MACE-MPA-0 (machine-learned potential) predicts that SnSTe (Pmna) (remark: doubtful: it includes the strain energy of another functional's geometry) has a configurational energy (Aem2 ordering taken as zero) of -8.417 meV atom⁻¹.